Q: What does r2SCAN+rVV10 give for orthorhombic Bi4 Pd4 Sr3 (010) (Immm, #71) (Bi4 Pd4 Sr3-terminated, with Bi4 Pd4 Sr3 beneath)?
A: The outer atoms move out from slab middle (Pd) is -0.35 Å.